With DFT-PBEsol, we obtain for Zr<sub>2</sub>Co<sub>2</sub>Li (Immm) an electronic density of states near the Fermi level (within about 0.4 eV) of 0.821 states/eV per atom.
With DFT (r2SCAN), we obtain for the Cd<sub>Ga</sub> defect (site 3 of 3) in ordered Ga<sub>0.5</sub>Al<sub>0.5</sub>Sb (Pmm2) (1 out of 6) a cell length a of 4.334 Å, a lattice parameter b of 4.372 Å, a lattice constant c of 18.71 Å, an avg. dopant–NN distance (4 neighbors) of 2.785 Å and a volumetric strain based on volume per atom of 1.320 %.
With DFT (r2SCAN), we obtain for Cd5S3Se2 (C2) a cell length a of 13.36 Å, a lattice parameter b of 5.979 Å and a lattice constant c of 9.450 Å.
Calculations on Li substituting for Ag (site 1 of 2) in Ag4Al5 (P-1) (1 in 16) with r²SCAN+D3(BJ)-ATM yield an electronic density of states near the Fermi level (within about 0.4 eV) of 0.316 states/eV per atom.
With r²SCAN+rVV10, we obtain for Mo<sub>4</sub>Rh<sub>2</sub>AlNi (P4/mmm) an electronic density of states near the Fermi level (within about 0.4 eV) of 0.708 states/eV per atom.
Calculations on TiMnTe<sub>4</sub> (P-3m1) with PBEsol+SOC yield an electronic density of states near the Fermi level (within about 0.4 eV) of 0.665 states/eV per atom, a largest atomic spin magnetic moment of 3.018 Bohr magnetons and a highest atom-resolved orbital moment m<sub>L</sub> in absolute value of 0.075 Bohr magnetons.
With BEEF-vdW, we obtain for Sc3RhNi2 (P4/mmm) an electronic density of states near the Fermi level (within about 0.2 eV) of 0.549 states/eV per atom.
With hybrid DFT (HSE06), we obtain for a (110)-oriented MnAuAg surface (I4mm) (d<sub>slab</sub> = 11.8 Å) a spin polarization near the Fermi level of -20.14 % and a largest atomic spin magnetic moment of 4.601 Bohr magnetons.
Calculations on the Li<sub>i</sub><sup>×</sup> defect in RbScCr<sub>2</sub>O<sub>8</sub> (C2/m) (supercell size: 36 atoms) with hybrid DFT (HSE06) yield a computed energy gap between occupied and unoccupied states of 2.390 eV, a total spin moment per cell of 1 Bohr magnetons and a largest atomic spin magnetic moment of 0.811 Bohr magnetons.
With DFT (r2SCAN), we obtain for the Ga<sub>Al</sub> defect in NbMnIrAl (F-43m) (Ga doping level: 12.5%) a cell length a of 6.088 Å, an avg. dopant–NN distance (8 neighbors) of 2.649 Å and a volumetric strain based on volume per atom of 0.030 %.
Calculations on the W<sub>V</sub> defect (site 2 of 4) in HfTa<sub>3</sub>V<sub>4</sub>C<sub>8</sub> (Pm) (1 out of 8) with OFR2 yield an electronic density of states near the Fermi level (within about 0.4 eV) of 0.420 states/eV per atom.
Calculations on Sc3AlO6 (C2/m) with hybrid DFT (HSE06) yield a computed widest DOS gap near the Fermi level E<sub>F</sub> of 4.942 eV and a computed energy gap between occupied and unoccupied states of 4.942 eV.